Relaxed structures from a DFT study of these cases:
- an O vacancy with added NH near the interface of orthorhombic HfO2(100) on amorphous SiO2
- an O vacancy near the interface of orthorhombic HfO2(100) on amorphous SiO2

They can include metastable forms and reference structures, such as a clean host or a free molecule. Learned potentials proposed many of the starting structures, and made any amorphous part.

A periodic cell (HHf50NO173Si37, charge +3, net moment 1 μB), relaxed in r2SCAN:
262
Lattice="11.2608 0 0 0.0512 11.2991 0 0 0 25.829" pbc="T T T"
O 9.626 7.989 -0.002
O 11.138 10.234 0.033
O 6.699 1.099 0.148
O 2.807 6.01 0.061
O 4.695 7.787 0.218
O 9.257 1.921 0.32
O 0.313 6.748 0.304
O 7.127 8.822 0.298
O 2.432 10.858 0.36
O 4.827 4.195 0.459
Hf 9.049 4.123 0.949
Hf 1.038 4.932 0.94
Hf 2.41 1.847 0.954
Hf 4.57 5.972 1.227
Hf 11.259 8.571 1.166
Hf 5.861 2.821 1.35
Hf 6.821 10.726 1.256
Hf 10.431 0.616 1.426
Hf 8.178 7.397 1.392
Hf 3.627 9.507 1.351
O 8.761 10.69 1.741
O 4.228 1.583 1.812
O 1.925 8.419 1.772
O 10.845 3.697 1.859
O 6.495 6.22 1.859
O 7.666 3.337 2.424
O 2.01 3.406 2.448
O 0.961 1.089 2.465
O 9.896 7.911 2.542
O 5.365 10.095 2.477
O 3.226 5.588 2.615
O 8.825 5.611 2.577
O 6.491 1.039 2.724
O 4.169 7.92 2.727
O 11.016 10.188 2.668
O 0.721 6.138 2.933
O 7.494 8.612 3.034
O 3.049 10.682 3.046
O 9.776 1.61 3.127
O 5.298 3.943 3.086
Hf 0.266 2.847 3.613
Hf 7.013 5.102 3.631
Hf 2.405 7.295 3.601
Hf 4.664 0.574 3.661
Hf 9.244 9.666 3.696
Hf 7.94 1.829 4.009
Hf 3.422 4.071 3.991
Hf 10.254 6.293 3.997
Hf 5.665 8.557 4.018
Hf 1.249 10.859 3.991
O 3.476 1.972 4.478
O 10.299 4.229 4.519
O 5.809 6.5 4.508
O 1.26 8.754 4.48
O 8.06 11.059 4.535
O 0.508 1.297 5.035
O 9.534 8.087 5.048
O 7.276 3.571 5.061
O 2.744 5.817 5.087
O 5.046 10.335 5.064
O 1.669 3.547 5.219
O 8.434 5.817 5.208
O 10.686 10.348 5.242
O 6.128 1.312 5.29
O 3.937 8.059 5.296
O 4.637 4.249 5.74
O 0.174 6.516 5.721
O 6.92 8.804 5.737
O 2.451 11.042 5.737
O 9.121 2.023 5.772
Hf 0.074 8.601 6.242
Hf 2.307 1.804 6.272
Hf 9.071 4.081 6.27
Hf 4.561 6.322 6.273
Hf 6.826 10.875 6.275
Hf 10.33 0.632 6.591
Hf 5.839 2.887 6.647
Hf 1.354 5.114 6.63
Hf 8.094 7.395 6.584
Hf 3.649 9.648 6.624
O 6.402 6.205 7.126
O 4.119 1.734 7.213
O 10.896 3.955 7.171
O 1.903 8.532 7.155
O 8.644 10.783 7.159
O 0.836 1.127 7.593
O 9.867 7.93 7.636
O 7.616 3.435 7.714
O 3.138 5.642 7.677
O 5.42 10.206 7.709
O 8.761 5.66 7.831
O 11.002 10.161 7.799
O 6.51 1.159 7.931
O 1.989 3.372 7.913
O 4.268 7.948 7.877
O 9.745 1.724 8.432
O 5.254 3.95 8.428
O 0.764 6.238 8.351
O 7.504 8.502 8.37
O 3.082 10.776 8.394
Hf 2.494 7.397 8.846
Hf 9.169 9.709 8.834
Hf 0.184 2.861 8.912
Hf 6.935 5.208 8.893
Hf 4.743 0.634 8.952
Hf 1.223 10.787 9.111
Hf 10.173 6.388 9.161
Hf 7.902 1.926 9.311
Hf 3.435 4.016 9.299
Hf 5.683 8.679 9.302
O 5.675 6.584 9.7
O 1.225 8.72 9.711
O 10.322 4.339 9.849
O 8.189 11.203 9.922
O 3.529 1.951 9.977
O 0.638 1.208 10.105
O 2.711 5.8 10.233
O 9.563 8.137 10.237
O 10.636 10.363 10.306
O 7.279 3.703 10.394
O 8.39 5.95 10.391
O 5.052 10.429 10.367
O 3.866 8.165 10.54
O 6.16 1.451 10.579
O 1.603 3.507 10.584
O 4.614 4.302 11.048
O 11.289 6.542 11.042
O 6.964 8.927 10.987
O 9.127 2.203 11.137
O 2.251 10.797 11.09
Hf 4.467 6.376 11.42
Hf 11.268 8.677 11.364
Hf 2.204 1.512 11.486
Hf 9.009 4.262 11.487
Hf 10.009 0.45 11.649
Hf 6.788 10.954 11.647
Hf 1.234 5.169 11.713
Hf 8.19 7.522 11.851
Hf 5.91 3.044 12.059
O 6.378 6.31 12.153
Hf 3.597 9.626 12.176
N 1.915 8.27 12.276
O 10.845 4 12.526
O 0.338 1.474 12.606
O 8.516 11.035 12.561
O 2.864 5.891 12.78
O 3.561 0.889 12.873
O 9.884 8.134 12.893
O 11.015 10.258 12.869
O 8.789 5.773 12.989
O 6.151 1.28 13.094
O 5.32 10.335 13.149
O 7.476 3.774 13.181
O 4.626 7.687 13.152
O 1.905 3.324 13.251
Si 0.302 2.859 13.415
O 4.535 3.396 13.532
Si 6.1 7.165 13.586
O 7.3 8.197 13.569
Si 4.881 0.517 13.784
O 0.787 5.911 13.901
Si 10.354 9.265 13.996
O 2.737 9.846 14.014
Si 7.813 5.1 14.139
H 0.037 6.41 14.247
Si 2.372 6.158 14.345
Si 3.187 3.487 14.367
O 6.462 5.929 14.61
O 0.396 8.638 14.732
O 10.986 2.66 14.853
O 2.947 4.893 15.132
Si 1.957 8.963 15.104
O 9.26 9.618 15.119
O 2.634 7.477 15.17
O 4.791 0.71 15.392
O 2.85 2.328 15.435
O 8.708 4.934 15.46
O 0.355 0.265 15.967
Si 10.996 1.732 16.187
O 9.522 7.319 16.327
Si 4.098 1.849 16.364
O 5.008 3.202 16.498
O 9.444 1.555 16.582
Si 9.241 8.909 16.606
O 1.892 9.57 16.602
Si 9.391 5.748 16.703
O 10.801 5 16.992
Si 0.629 10.436 17.139
O 0.552 2.59 17.28
O 7.455 3.124 17.253
O 7.828 9.12 17.404
O 10.523 9.567 17.372
Si 6.003 3.641 17.709
Si 8.632 2.201 17.825
O 3.667 1.417 17.861
Si 11.065 3.793 18.068
O 6.079 5.217 18.098
O 8.625 5.607 18.089
O 0.998 11.19 18.515
O 9.694 3.122 18.648
O 7.964 1.012 18.672
Si 7.082 8.921 18.872
O 5.528 2.819 19.012
Si 7.319 5.834 18.986
O 5.46 9.068 19.127
O 0.745 4.312 19.238
Si 4.247 1.889 19.329
O 7.314 7.397 19.307
O 1.298 6.908 19.65
Si 8.422 0.122 19.937
O 7.784 9.968 19.88
O 10.057 11.29 19.909
Si 0.336 10.912 19.971
O 4.736 0.584 20.116
O 0.5 9.342 20.239
Si 1.137 5.429 20.301
O 3.284 2.687 20.379
O 7.449 5.051 20.383
O 3.071 8.755 20.39
Si 1.561 8.203 20.597
Si 4.685 8.807 20.551
O 2.548 5.09 20.99
O 0.966 0.497 21.122
O 5.047 4.43 21.19
O 8.027 0.916 21.264
O 5.18 7.449 21.293
Si 3.552 3.924 21.427
O 0.024 5.513 21.489
Si 4.701 0.196 21.691
Si 6.565 4.639 21.667
O 5.079 9.926 21.66
O 1.18 7.777 22.134
O 3.267 0.441 22.343
O 7.187 3.281 22.255
Si 7.245 1.686 22.409
Si 1.697 0.675 22.532
O 5.762 1.063 22.544
Si 0.382 6.474 22.738
O 6.513 5.81 22.802
Si 5.439 7.021 22.827
O 3.424 3.649 23.034
O 1.407 2.139 23.164
O 4.035 6.578 23.519
O 10.337 6.726 23.646
O 1.245 10.881 23.644
O 1.516 5.818 23.703
O 8.101 1.436 23.77
O 6.016 8.236 23.761
Si 2.54 2.839 24.123
Si 2.7 6.659 24.408
O 2.268 8.225 24.802
O 3.336 1.733 24.981
Si 10.114 6.429 25.235
Si 1.127 11.068 25.223
Si 7.898 1.942 25.255
Si 5.74 8.735 25.252
O 1.888 3.561 25.503
O 10.602 4.765 25.503
O 7.389 3.438 25.626
O 5.144 10.185 25.695
O 0.595 1.236 25.772
O 8.573 5.896 25.804

A periodic cell (HHf50NO173Si37, charge +3, net moment 1 μB), relaxed in r2SCAN:
262
Lattice="11.2608 0 0 0.0512 11.2991 0 0 0 25.829" pbc="T T T"
O 11.141 10.232 0.03
O 6.704 1.102 0.144
O 2.808 6.006 0.063
O 4.693 7.788 0.22
O 9.261 1.927 0.328
O 0.314 6.748 0.303
O 7.128 8.821 0.299
O 2.434 10.854 0.356
O 4.828 4.194 0.455
Hf 2.412 1.847 0.95
Hf 1.04 4.931 0.933
Hf 9.052 4.127 0.952
Hf 4.574 5.97 1.225
Hf 11.264 8.571 1.164
Hf 5.866 2.824 1.349
Hf 3.633 9.51 1.349
Hf 6.825 10.728 1.251
Hf 10.435 0.617 1.425
Hf 8.182 7.401 1.393
O 8.765 10.693 1.739
O 4.232 1.585 1.807
O 1.931 8.421 1.768
O 10.848 3.702 1.86
O 6.499 6.223 1.856
O 7.67 3.341 2.426
O 2.015 3.411 2.443
O 0.965 1.093 2.462
O 9.901 7.916 2.541
O 5.37 10.101 2.474
O 3.234 5.594 2.616
O 8.83 5.616 2.578
O 6.497 1.043 2.722
O 4.173 7.928 2.73
O 11.021 10.191 2.668
O 0.726 6.144 2.93
O 7.499 8.617 3.035
O 3.054 10.688 3.043
O 9.781 1.613 3.127
O 5.302 3.948 3.082
Hf 0.27 2.853 3.611
Hf 7.017 5.108 3.63
Hf 2.41 7.3 3.599
Hf 4.669 0.579 3.66
Hf 9.249 9.672 3.696
Hf 7.945 1.836 4.008
Hf 3.427 4.077 3.988
Hf 10.262 6.299 3.995
Hf 5.671 8.563 4.02
Hf 1.255 10.865 3.99
O 3.48 1.978 4.476
O 10.309 4.236 4.519
O 5.815 6.507 4.505
O 1.268 8.763 4.478
O 8.068 11.066 4.537
O 0.514 1.305 5.035
O 9.542 8.094 5.046
O 7.283 3.58 5.06
O 2.75 5.823 5.083
O 5.052 10.342 5.064
O 1.675 3.554 5.22
O 8.443 5.824 5.207
O 10.692 10.356 5.247
O 6.133 1.32 5.288
O 3.943 8.065 5.299
O 4.643 4.258 5.733
O 0.184 6.527 5.717
O 6.929 8.811 5.739
O 2.458 11.052 5.733
O 9.128 2.032 5.771
Hf 0.083 8.61 6.242
Hf 2.307 1.813 6.269
Hf 9.082 4.093 6.272
Hf 4.564 6.328 6.274
Hf 6.835 10.882 6.274
Hf 10.332 0.644 6.596
Hf 5.848 2.902 6.642
Hf 1.362 5.125 6.629
Hf 8.109 7.4 6.58
Hf 3.651 9.655 6.624
O 6.412 6.215 7.12
O 4.124 1.746 7.212
O 10.905 3.969 7.175
O 1.904 8.552 7.159
O 8.648 10.796 7.171
O 0.84 1.142 7.594
O 9.879 7.942 7.634
O 7.623 3.446 7.706
O 3.14 5.652 7.669
O 5.428 10.212 7.714
O 8.781 5.675 7.834
O 11.002 10.175 7.811
O 6.515 1.168 7.922
O 1.999 3.383 7.921
O 4.262 7.955 7.88
O 0.77 6.258 8.345
O 9.756 1.749 8.433
O 5.256 3.962 8.422
O 7.518 8.504 8.369
O 3.088 10.801 8.381
Hf 9.191 9.705 8.845
Hf 4.74 0.662 8.928
Hf 0.197 2.895 8.924
Hf 6.945 5.215 8.886
Hf 2.486 7.4 8.858
Hf 1.227 10.819 9.105
Hf 10.191 6.42 9.181
Hf 7.912 1.925 9.3
Hf 3.434 4.042 9.317
Hf 5.699 8.662 9.275
O 5.688 6.597 9.689
O 1.264 8.757 9.741
O 10.365 4.385 9.88
O 8.201 11.194 9.934
O 3.554 1.964 9.999
O 0.634 1.245 10.108
O 2.739 5.813 10.232
O 9.592 8.152 10.238
O 10.659 10.374 10.342
O 7.287 3.699 10.371
O 8.404 5.951 10.378
O 5.014 10.436 10.37
O 3.86 8.175 10.545
O 6.172 1.438 10.562
O 1.629 3.513 10.603
O 6.949 8.937 10.969
O 2.243 10.868 11.027
O 9.104 2.185 11.128
O 4.647 4.302 11.053
O 0.141 6.649 11.055
Hf 4.468 6.368 11.433
Hf 0.072 8.728 11.418
Hf 2.181 1.578 11.485
Hf 9.001 4.252 11.487
Hf 6.816 10.947 11.637
Hf 9.997 0.448 11.676
Hf 1.182 5.18 11.804
Hf 8.177 7.514 11.824
Hf 5.918 3.024 12.035
Hf 3.67 9.756 11.952
O 6.379 6.299 12.141
O 10.812 3.907 12.482
O 0.312 1.427 12.622
N 1.967 8.587 12.609
O 8.503 11.037 12.594
O 2.914 5.853 12.781
H 2.405 7.694 12.82
O 9.827 8.169 12.829
O 3.511 0.701 12.874
O 10.978 10.254 12.949
O 8.778 5.759 12.962
O 6.135 1.238 13.06
O 5.308 10.284 13.135
O 1.907 3.176 13.242
O 7.465 3.758 13.172
O 4.621 7.673 13.156
Si 0.274 2.821 13.424
O 4.495 3.231 13.49
O 7.294 8.185 13.55
Si 6.093 7.152 13.579
O 2.348 9.459 13.743
Si 4.884 0.471 13.766
O 0.762 5.679 13.788
Si 10.23 9.235 14.003
Si 7.818 5.092 14.127
Si 2.236 5.943 14.333
Si 3.173 3.354 14.365
O 6.463 5.913 14.596
O 0.173 8.513 14.816
O 10.949 2.636 14.86
O 2.952 4.751 15.129
Si 1.722 8.698 15.136
O 9.146 9.616 15.124
O 2.482 7.287 15.18
O 4.805 0.628 15.379
O 2.847 2.197 15.44
O 8.703 4.915 15.449
O 0.361 0.257 15.957
Si 10.98 1.714 16.194
Si 4.111 1.762 16.367
O 9.434 7.32 16.375
O 5.005 3.127 16.478
O 1.857 9.527 16.499
O 9.439 1.498 16.608
Si 9.183 8.91 16.612
Si 9.382 5.736 16.689
O 10.792 4.994 17.001
Si 0.61 10.412 17.106
O 7.447 3.078 17.235
O 0.536 2.575 17.283
O 10.498 9.562 17.343
O 7.788 9.164 17.424
Si 5.996 3.601 17.683
Si 8.619 2.167 17.835
O 3.694 1.337 17.87
Si 11.043 3.782 18.068
O 6.062 5.179 18.063
O 8.608 5.551 18.074
O 1.035 11.112 18.491
O 9.679 3.097 18.649
O 7.941 0.994 18.7
Si 7.068 8.915 18.89
O 5.523 2.796 18.998
Si 7.3 5.805 18.952
O 0.723 4.285 19.246
O 5.452 9.076 19.16
Si 4.26 1.852 19.331
O 7.288 7.372 19.261
O 1.284 6.884 19.652
Si 8.436 0.093 19.945
O 7.798 9.934 19.912
Si 0.348 10.879 19.949
O 10.074 11.279 19.855
O 4.77 0.568 20.14
O 0.484 9.312 20.245
Si 1.125 5.403 20.301
O 3.281 2.656 20.363
O 7.427 5.039 20.36
O 3.06 8.729 20.39
Si 1.551 8.177 20.6
Si 4.672 8.792 20.573
O 2.542 5.063 20.976
O 0.98 0.465 21.102
O 5.04 4.401 21.181
O 8.075 0.873 21.291
O 5.179 7.432 21.301
Si 3.545 3.895 21.412
O 11.283 5.489 21.498
Si 6.559 4.614 21.648
Si 4.71 0.182 21.714
O 5.044 9.903 21.697
O 1.181 7.755 22.139
O 7.191 3.252 22.219
O 3.273 0.464 22.346
Si 7.269 1.662 22.408
Si 1.696 0.666 22.519
O 5.794 1.023 22.563
Si 0.381 6.454 22.742
O 6.511 5.777 22.793
Si 5.444 6.993 22.831
O 3.413 3.627 23.02
O 1.39 2.128 23.153
O 4.039 6.554 23.523
O 10.337 6.72 23.646
O 1.25 10.874 23.637
O 1.516 5.799 23.708
O 8.124 1.446 23.776
O 6.027 8.205 23.768
Si 2.525 2.827 24.111
Si 2.701 6.645 24.406
O 2.271 8.214 24.786
O 3.324 1.724 24.972
Si 10.115 6.43 25.236
Si 5.743 8.727 25.25
Si 1.131 11.065 25.217
Si 7.905 1.947 25.258
O 1.884 3.555 25.494
O 10.602 4.765 25.502
O 7.393 3.442 25.628
O 5.149 10.182 25.687
O 0.596 1.232 25.768
O 8.575 5.899 25.806
O 9.628 7.991 25.826

A periodic cell (HHf50NO173Si37, charge +3, net moment 1 μB), relaxed in r2SCAN:
262
Lattice="11.2608 0 0 0.0512 11.2991 0 0 0 25.829" pbc="T T T"
O 2.83 5.998 0.044
O 9.656 7.992 0.001
O 11.155 10.248 0.05
O 6.711 1.121 0.131
O 4.701 7.792 0.221
O 9.275 1.942 0.317
O 0.372 6.793 0.31
O 7.139 8.833 0.296
O 2.478 10.915 0.302
O 4.857 4.225 0.426
Hf 9.09 4.133 0.972
Hf 2.345 1.828 1.079
Hf 1.101 5.027 1.077
Hf 4.578 5.976 1.244
Hf 11.258 8.591 1.194
Hf 6.819 10.745 1.247
Hf 5.874 2.851 1.338
Hf 3.637 9.516 1.349
Hf 10.407 0.628 1.44
Hf 8.19 7.401 1.387
O 8.756 10.714 1.726
O 4.218 1.598 1.766
O 6.512 6.235 1.841
O 1.934 8.455 1.763
O 10.891 3.704 1.876
O 7.665 3.352 2.424
O 0.949 1.089 2.471
O 2.02 3.378 2.468
O 5.362 10.102 2.465
O 3.136 5.584 2.557
O 8.834 5.618 2.576
O 9.894 7.92 2.552
O 6.471 1.063 2.708
O 4.17 7.913 2.717
O 10.997 10.208 2.676
O 0.699 6.146 2.914
O 5.277 4.009 3.042
O 7.496 8.62 3.021
O 3.037 10.714 3.011
O 9.766 1.629 3.123
Hf 7.019 5.12 3.636
Hf 2.425 7.319 3.629
Hf 4.665 0.583 3.668
Hf 0.235 2.862 3.664
Hf 9.235 9.674 3.717
Hf 7.922 1.843 4.022
Hf 3.426 4.087 4.005
Hf 10.231 6.317 4.027
Hf 5.675 8.565 4.022
Hf 1.243 10.854 4.015
O 3.48 1.994 4.458
O 10.289 4.247 4.523
O 5.8 6.51 4.491
O 1.25 8.764 4.461
O 8.046 11.073 4.518
O 0.498 1.298 5.032
O 5.037 10.345 5.045
O 7.259 3.587 5.053
O 2.745 5.825 5.065
O 9.521 8.099 5.054
O 1.664 3.556 5.219
O 8.431 5.829 5.204
O 10.685 10.354 5.246
O 6.12 1.324 5.278
O 3.924 8.067 5.276
O 4.629 4.262 5.726
O 0.183 6.531 5.703
O 6.913 8.813 5.721
O 2.456 11.057 5.716
O 9.116 2.038 5.76
Hf 2.299 1.817 6.286
Hf 9.053 4.094 6.299
Hf 4.549 6.337 6.291
Hf 0.064 8.612 6.27
Hf 6.81 10.889 6.286
Hf 10.316 0.646 6.613
Hf 8.077 7.406 6.607
Hf 3.638 9.655 6.633
Hf 5.821 2.9 6.665
Hf 1.344 5.125 6.651
O 6.392 6.207 7.113
O 1.901 8.54 7.13
O 8.633 10.792 7.143
O 4.11 1.739 7.195
O 10.888 3.969 7.167
O 0.833 1.139 7.587
O 9.861 7.933 7.629
O 7.602 3.439 7.707
O 3.124 5.658 7.666
O 5.407 10.211 7.689
O 8.745 5.67 7.833
O 10.986 10.178 7.795
O 6.497 1.166 7.918
O 1.981 3.385 7.918
O 4.251 7.955 7.867
O 0.753 6.247 8.336
O 7.485 8.515 8.348
O 9.739 1.737 8.422
O 5.229 3.954 8.419
O 3.07 10.79 8.372
Hf 9.153 9.714 8.839
Hf 0.185 2.881 8.94
Hf 6.916 5.212 8.914
Hf 2.482 7.403 8.873
Hf 4.734 0.642 8.96
Hf 1.219 10.801 9.12
Hf 10.171 6.392 9.185
Hf 7.893 1.925 9.319
Hf 5.667 8.677 9.311
Hf 3.413 4.023 9.351
O 5.662 6.591 9.684
O 1.191 8.741 9.656
O 10.298 4.341 9.843
O 8.159 11.198 9.899
O 3.516 1.948 9.986
O 0.627 1.228 10.1
O 2.71 5.812 10.242
O 9.542 8.144 10.215
O 5.05 10.432 10.329
O 10.612 10.389 10.294
O 7.272 3.701 10.381
O 8.381 5.95 10.391
O 3.834 8.178 10.538
O 6.145 1.451 10.566
O 1.602 3.512 10.615
O 4.635 4.296 11.04
O 0.051 6.571 11.016
O 6.953 8.916 10.968
O 9.096 2.189 11.132
O 2.211 10.8 11.073
Hf 11.264 8.713 11.343
Hf 4.439 6.387 11.439
Hf 2.175 1.522 11.502
Hf 8.995 4.256 11.496
Hf 6.755 10.932 11.635
Hf 9.978 0.44 11.668
Hf 1.214 5.206 11.83
Hf 8.188 7.521 11.857
Hf 5.892 3.027 12.065
O 6.359 6.325 12.144
Hf 3.512 9.611 12.227
N 1.831 8.273 12.332
O 10.815 3.952 12.516
O 0.299 1.446 12.604
O 8.481 11.017 12.551
O 3.002 5.763 12.814
O 3.52 0.782 12.874
O 9.879 8.139 12.862
O 10.994 10.251 12.877
O 8.756 5.767 12.974
O 6.123 1.242 13.072
H 1.571 7.628 13.072
O 4.612 7.719 13.136
O 5.304 10.292 13.122
O 7.447 3.768 13.181
O 1.898 3.205 13.257
Si 0.275 2.829 13.421
O 4.503 3.287 13.527
Si 6.079 7.181 13.575
O 7.291 8.201 13.565
Si 4.867 0.464 13.769
O 0.832 5.822 13.778
Si 10.36 9.227 14
Si 7.784 5.105 14.13
O 2.734 9.769 14.088
Si 3.163 3.391 14.38
Si 2.321 6.008 14.351
O 6.433 5.938 14.596
O 0.388 8.639 14.767
O 10.969 2.605 14.861
O 9.256 9.6 15.112
O 2.922 4.769 15.179
O 2.604 7.355 15.17
Si 1.955 8.85 15.161
O 4.811 0.628 15.384
O 2.852 2.216 15.444
O 8.669 4.924 15.455
O 0.411 0.217 15.973
Si 11.026 1.675 16.189
Si 4.112 1.757 16.357
O 9.493 7.315 16.352
O 5.02 3.112 16.493
O 9.483 1.46 16.607
Si 9.229 8.904 16.6
Si 9.4 5.734 16.668
O 1.889 9.463 16.663
O 10.797 4.963 16.957
Si 0.638 10.379 17.141
O 7.474 3.036 17.235
O 0.567 2.557 17.278
O 7.815 9.145 17.4
O 10.503 9.562 17.388
Si 6.025 3.561 17.686
Si 8.658 2.134 17.822
O 3.699 1.326 17.867
Si 11.06 3.768 18.035
O 6.093 5.139 18.064
O 8.643 5.569 18.069
O 1.006 11.149 18.514
O 9.703 3.082 18.635
O 7.994 0.956 18.694
Si 7.322 5.797 18.933
Si 7.095 8.915 18.869
O 5.554 2.753 19.008
O 0.725 4.309 19.214
O 7.25 7.363 19.229
O 5.489 9.142 19.183
Si 4.249 1.858 19.317
O 1.231 6.932 19.62
O 7.872 9.897 19.898
O 10.048 0.033 19.999
Si 8.456 0.078 19.962
Si 0.366 10.909 19.975
O 4.685 0.594 20.202
Si 1.117 5.442 20.249
O 3.265 2.716 20.304
O 0.5 9.351 20.302
O 7.462 5.048 20.353
O 3.074 8.725 20.365
Si 1.561 8.194 20.589
Si 4.682 8.83 20.573
O 2.567 5.148 20.887
O 1.081 0.492 21.089
O 5.054 4.437 21.151
O 7.996 0.852 21.282
Si 3.545 3.965 21.321
O 5.208 7.475 21.299
O 0.049 5.483 21.485
Si 6.577 4.633 21.627
O 4.977 9.934 21.736
Si 4.685 0.218 21.773
O 1.224 7.738 22.131
O 7.177 3.262 22.209
Si 7.257 1.675 22.413
O 3.292 0.563 22.506
Si 1.69 0.683 22.541
O 5.782 1.045 22.616
Si 0.417 6.441 22.73
O 6.529 5.792 22.775
Si 5.466 7.012 22.82
O 3.353 3.681 22.928
O 1.333 2.141 23.183
O 4.062 6.558 23.506
O 1.218 10.895 23.64
O 1.555 5.767 23.686
O 10.389 6.707 23.656
O 8.14 1.477 23.767
O 6.044 8.215 23.769
Si 2.458 2.939 24.025
Si 2.725 6.639 24.389
O 2.282 8.211 24.744
O 3.395 1.938 24.975
Si 1.123 11.082 25.225
Si 7.915 1.971 25.253
Si 10.177 6.435 25.25
Si 5.754 8.731 25.251
O 1.964 3.529 25.507
O 7.414 3.464 25.636
O 10.694 4.788 25.563
O 5.154 10.189 25.676
O 0.611 1.256 25.774
O 8.636 5.888 25.805
